MACE-MPA-0 (machine-learned potential) predicts that Li2TaNbO6 (R3, #146) has a bulk modulus of 77 GPa.

PBEsol predicts that Ta2MoCN2 (Amm2, #38) has a bulk modulus of 325 GPa.